First-principles data

compound & symmetry & functional & remark & formation energy [eV/atom] \\
\hline
CdCo3O4 & P-4m2 & HSE06 & not the ground state & -1.4 \\
Nb2Zr2C3 & R3m & PBEsol & - & -0.7 \\
Li6AsBi & P-6m2 & PBEsol & - & -0.6 \\
La4BiSbO4 & Cmmm & MS-PBEl & - & -2.7 \\
Sn3Ge3Se4Te2 & Cm & SOGGA & - & -0.3 \\
AgVO3 & R-3 & HSE06 & - & -1.7 \\
Sc5InN6 & Pmmm & r2SCAN & - & -1.8 \\
Hg2Mg4SeTe5 & P3m1 & SOGGA & - & -0.5 \\
Al2BiPTe4 & P2/m & BEEF-vdW & - & 0.1 \\
YSn3Sb4 & Pm-3m & PBEsol & - & -0.2 \\
LaLiZn2Al & Imm2 & PBEsol & - & -0.2 \\
MgHfPd2 & Fm-3m & HSE06 & - & -0.8 \\
Ti6GaN & R-3 & rev-vdW-DF2 & doubtful: it includes the strain energy of another functional's geometry & -0.7 \\
Zr2Rh6B & Fm-3m & HSE06 & - & -1.0 \\
InAl2P2As & P3m1 & PBEsol & - & -0.4 \\
LiTiNO & P-6m2 & LDA & - & -2.2 \\
LaRu2Sb2 & I4/mmm & r2SCAN & - & -0.6 \\
V3In & Cmmm & HSE06 & - & 0.1 \\
beta-TaNO & P21/c & optB86b-vdW & - & -2.1 \\
Ag2MgZnAs2 & P-4m2 & PET-OMat-S (machine-learned potential) & - & -0.1 \\
ordered MgSe0.5Te0.5 & P4/mmm & r2SCAN & - & -1.2 \\
Zr3C2Si & P63/mmc & PBEsol & - & -0.9 \\
Cs2BaZn2Se3S & Cm & r2SCAN & - & -1.4 \\
ReO3-type CaZrF6 & - & PET-MAD-S 1.6 (machine-learned potential) & - & -4.1 \\
RbSnAlF6 & P1 & WC & doubtful: it includes the strain energy of another functional's geometry & -3.0 \\
KBrF6 & R-3 & PBEsol & - & -1.6 \\
NaK2AlF6 & Fm-3m & MS-B86bl & - & -3.1 \\
Ti6InBi & P-6m2 & PET-MAD-S 1.6 (machine-learned potential) & - & -0.2 \\
Zr2GaC & R-3m & RPA@r2SCAN & - & -0.8 \\
Ni2AuIn3 & Cmmm & r2SCAN & - & -0.2 \\
BaHgIn3 & I-4m2 & PBEsol & - & -0.4 \\
ordered ZnIn0.5Ga0.5 & P4/mmm & r2SCAN & - & 0.1 \\